First-principles data

HISS gives a neutral In vacancy (site 2 of 7) in In7NAs6 (R3m) (42-atom cell) (remark: doubtful: the cell isn't fully relaxed) a calculated maximum gap around the Fermi energy of 0.560 eV, a calculated occupied-unoccupied gap of 0.560 eV, a total spin magnetic moment of the cell of 3 μB and a maximum spin magnetic moment on a single atom of 0.810 μB. PET-OMat-S (machine-learned potential) gives monoclinic Cu5Pt3Ni6 (Cm, monoclinic) a ΘD (elastic) of 342.4 K. vdW-DF2 gives a neutral Ni vacancy (site 1 of 3) in Ru2CoNi3Al6 (P3m1) (36-atom cell) a density of electronic states g(E) within roughly 0.4 eV on either side of the Fermi level of 0.434 states/eV per atom. r2SCAN predicts that aluminum on the zinc site (AlZn) (site 2 of 3) in monoclinic Ca6Zn5Ga (C2/m, monoclinic) (1 in every 15 substituted) has a unit-cell parameter a of 5.133 Å, a unit-cell parameter b of 15.42 Å, a cell length c of 7.401 Å, an average nearest-neighbor distance at the 8-coordinate dopant site of 3.201 Å and a change in average atomic volume of 0.281 %.